{"formula": "spinel CuCo2S4", "xc": "DFT-r2SCAN", "total magnetic moment per atom [μB/atom]": 0.0}